1. gas-phase reaction CoHBr → Co + HBr: transition-state theory on PBE0-D3(BJ) (remark: not checked against measurements; the saddle lies below the separated products) base-10 logarithm of the high-pressure limiting rate constant (in s⁻¹) at 200 °C -9.1, base-10 logarithm of the high-pressure limiting rate constant (in s⁻¹) at 300 °C -5.2, base-10 logarithm of the high-pressure limiting rate constant (in s⁻¹) at 400 °C -2.5
2. gas-phase reaction Sb(OiPr)3 → SbH(OiPr)2 + Me2CO: transition-state theory on ωB97M(2)//PBE0-D3(BJ) (remark: not checked against measurements) base-10 logarithm of the high-pressure limiting rate constant (in s⁻¹) at 200 °C -6.4, base-10 logarithm of the high-pressure limiting rate constant (in s⁻¹) at 300 °C -3.0, base-10 logarithm of the high-pressure limiting rate constant (in s⁻¹) at 400 °C -0.5
3. the gas-phase reaction Y(NEt2)3 → YH(NEt2)2 + EtN=CHMe: transition-state theory on CCSD(T)//PBE0-D3(BJ) (remark: not checked against measurements; the saddle lies below the separated products) base-10 logarithm of the high-pressure limiting rate constant (in s⁻¹) at 200 °C 0.6, base-10 logarithm of the high-pressure limiting rate constant (in s⁻¹) at 300 °C 4.2, base-10 logarithm of the high-pressure limiting rate constant (in s⁻¹) at 400 °C 6.3
4. gas-phase reaction Sb(NEtMe)3 → SbH(NEtMe)2 + MeN=CHMe: transition-state theory on PBE0-D3(BJ) (remark: not checked against measurements) base-10 logarithm of the high-pressure limiting rate constant (in s⁻¹) at 200 °C -13.0, base-10 logarithm of the high-pressure limiting rate constant (in s⁻¹) at 300 °C -8.4, base-10 logarithm of the high-pressure limiting rate constant (in s⁻¹) at 400 °C -5.1
5. the gas-phase reaction Cu(OMe) → CuH + HCHO: transition-state theory on PBE0-D3(BJ) (remark: not checked against measurements) base-10 logarithm of the high-pressure limiting rate constant (in s⁻¹) at 200 °C 1.0, base-10 logarithm of the high-pressure limiting rate constant (in s⁻¹) at 300 °C 3.1, base-10 logarithm of the high-pressure limiting rate constant (in s⁻¹) at 400 °C 4.6
6. the gas-phase reaction Ga(OiPr) → Ga(OH) + propene: transition-state theory on ωB97M(2)//PBE0-D3(BJ) (remark: not checked against measurements) base-10 logarithm of the high-pressure limiting rate constant (in s⁻¹) at 200 °C -15.5, base-10 logarithm of the high-pressure limiting rate constant (in s⁻¹) at 300 °C -10.3, base-10 logarithm of the high-pressure limiting rate constant (in s⁻¹) at 400 °C -6.7
7. gas-phase reaction GaCl2(NEtMe) → GaCl2(NHMe) + C2H4: transition-state theory on ωB97M-V//PBE0-D3(BJ) (remark: not checked against measurements) base-10 logarithm of the high-pressure limiting rate constant (in s⁻¹) at 200 °C -21.6, base-10 logarithm of the high-pressure limiting rate constant (in s⁻¹) at 300 °C -15.5, base-10 logarithm of the high-pressure limiting rate constant (in s⁻¹) at 400 °C -11.2
8. the gas-phase reaction AsH2(NHtBu) → AsH2(NH2) + Me2C=CH2: transition-state theory on PBE0-D3(BJ) (remark: not checked against measurements) base-10 logarithm of the high-pressure limiting rate constant (in s⁻¹) at 200 °C -16.2, base-10 logarithm of the high-pressure limiting rate constant (in s⁻¹) at 300 °C -11.0, base-10 logarithm of the high-pressure limiting rate constant (in s⁻¹) at 400 °C -7.3